Simulation summary

Within r²SCAN+rVV10, 3-atom iridium nucleus on α-cristobalite SiO$_{2}$(101) bearing 4.9 single (non-geminal) silanols per nm² (putative global minimum, unreacted with the surface) (remark: this method missed its lab check; may include a change of the surface itself; rests on an intact structure that is metastable against reacting with the surface) is found to have a per-atom dissociation energy of the supported cluster into isolated adatoms of 2.17 eV and a binding energy of one atom to the rest of the adsorbed cluster, relative to an isolated adatom (positive if bound) of 3.43 eV.
a stack of α-In2Se3-type Ga2Se3 (fourfold side up), α-In2Se3-type Ga2Se3 (fourfold side down) and α-In2Se3-type Ga2Se3 (fourfold side up) (bottom to top) in AcBbA BcCaB CbAaC stacking (sites lettered from the bottom, anions in capitals) was studied in LDA (remark: not checked against measurements), where its lattice constant set equal to that of the freestanding monolayer equals 3.736 angstrom, its Δφ (electrostatic potential in vacuum, above minus below) equals 1247.5 mV and its out-of-plane polarization P_2D (positive upward) equals 11.046 pC/m.